Calculated properties

Crystal & Space group & System & Method & Result \\
\hline
MoN2Nb & P4/mmm & - & GGA-PBEsol & crystallographic density Dx 8.832 g/cc; average nearest-neighbor distance ⟨dNN⟩ 2.161 Å; lattice parameter a 3.071 Å; c-axis length 4.323 Å; smallest separation between any molybdenum atom and another atom 2.161 Å \\
AlIn2N2Sb & Imm2 & - & r²SCAN & crystallographic density Dx 5.931 g/cc; average nearest-neighbor distance ⟨dNN⟩ 2.167 Å; lattice parameter a 3.385 Å; lattice parameter b 3.973 Å; c-axis length 16.92 Å; average distance from the N site to its 4 nearest neighbors 2.149 Å \\
Ge2O5Y2 & P-3m1 & - & rev-vdW-DF2 & crystallographic density Dx 5.042 g/cc; average nearest-neighbor distance ⟨dNN⟩ 2.295 Å; lattice parameter a 3.471 Å; c-axis length 12.72 Å; average distance from the Y site to its 3 nearest neighbors 2.145 Å \\
MoW3 & Fm-3m & -1% biaxial strain in the (001) plane & GGA-PBEsol & crystallographic density Dx 17.48 g/cc; average nearest-neighbor distance ⟨dNN⟩ 2.713 Å; shortest center-to-vertex distance in the Mo coordination polyhedron 2.713 Å; maximum first-shell bond length around molybdenum 2.713 Å; out-of-plane strain normal to (001) 0.769 % \\